DFT results

According to DFT-r2SCAN, intermetallic TiAl in P4/nmm, tetragonal (+1% uniaxial deformation along [110]) (remark: doubtful) has a strain energy per atom of 0.520 meV per atom.
According to DFT (LDA), SnGeS₃Se in P1, triclinic ((001) biaxial strain, ε = +3%) has a strain energy per atom of 1.532 meV per atom and a half-trace of the in-plane stress tensor (compression negative) of 0.310 GPa.
At the DFT (LDA) level, double perovskite Ba₂ScNbO₆ ((001) biaxial strain, ε = +1.6%) shows a strain energy per atom of 7.446 meV per atom and a half-trace of the in-plane stress tensor (compression negative) of 5.380 GPa.
According to PET-OMat-S (machine-learned potential), Lu₆ZnInC₂ (lutetium zinc indium carbide) in P4/mmm, tetragonal (under +1.5% shear between [001] and [110]) has a strain energy per atom of 0.872 meV per atom and a shearing stress of 0.879 GPa.
According to DFT-PBE, GeSi₂N₄ in Cc, monoclinic (-2.4% uniaxial deformation along [010]) has a strain energy per atom of 6.499 meV per atom and a uniaxial stress σ (positive in tension) of -8.145 GPa.
According to DFT-PBE, Y₂Sc₂Al₃N₇ (yttrium scandium aluminum nitride) in R3̄m, rhombohedral (under +1.8% shear between [11̄00] and [0001]) has a strain energy per atom of 1.354 meV per atom and a shearing stress of 2.165 GPa.
According to DFT-PBEsol, MgZnSi2N4 in P21 (+0.8% uniaxial strain along [100]) has a strain energy per atom of 0.551 meV per atom and a uniaxial stress σ (positive in tension) of 2.214 GPa.
According to DFT-PBE, HfSn₃O₈ (hafnium tin oxide) in Pmmm, orthorhombic (under biaxial strain of +4.5% in the (010) plane, other dimensions fixed) has a strain energy per atom of 70.01 meV per atom and a half-trace of the in-plane stress tensor (compression negative) of 17.22 GPa.
According to DFT-PBE, cubic CsPbCl₃ ((111) biaxial strain, ε = -0.8%) has a strain energy per atom of 0.328 meV per atom and a half-trace of the in-plane stress tensor (compression negative) of -0.182 GPa.
At the PBE+D3(BJ) level, Mo₄SSe₇ in P3m1, trigonal ((0001) biaxial strain, ε = -1.2%) shows a strain energy per atom of 4.274 meV per atom and a half-trace of the in-plane stress tensor (compression negative) of -2.852 GPa.
According to DFT-PBEsol, BaTe3 in P-421m (-1.2% uniaxial strain along [100]) has a strain energy per atom of 0.454 meV per atom and a uniaxial stress σ (positive in tension) of -0.367 GPa.
According to DFT-PBEsol, InPO4 in Pnma (+2.4% uniaxial strain along [010]) has a strain energy per atom of 2.583 meV per atom and a uniaxial stress σ (positive in tension) of 3.059 GPa.